Simulation summary

At the r2SCAN+rVV10 level, trigonal Bi<sub>2</sub>SnCo<sub>3</sub>Zr<sub>3</sub>Li (P3m1) shows a density of 9.28 g/cm³ and an E<sub>coh</sub> of 4.75 eV/atom. According to r2SCAN meta-GGA, triclinic Al<sub>7</sub>O<sub>23</sub>P<sub>5</sub> (P1) has a density of 2.48 g/cm³, an energy above the lowest-energy combination of other phases of 40 meV per atom and an E<sub>coh</sub> of 5.95 eV/atom. At the r2SCAN meta-GGA level, monoclinic Mg<sub>2</sub>Eu<sub>3</sub>Sr<sub>3</sub>Si<sub>4</sub>O<sub>16</sub> (P2/c) shows a density of 5.28 g/cm³, an energy above the lowest-energy combination of other phases of 1 meV per atom and an E<sub>coh</sub> of 6.07 eV/atom. At the r2SCAN meta-GGA level, cubic Pd<sub>6</sub>Ca<sub>2</sub>H (Fm-3m) shows a density of 8.62 g/cm³, an energy above the lowest-energy combination of other phases of 31 meV per atom, an E<sub>coh</sub> of 3.99 eV/atom and a D(E<sub>F</sub>) of 0.36 per eV per atom.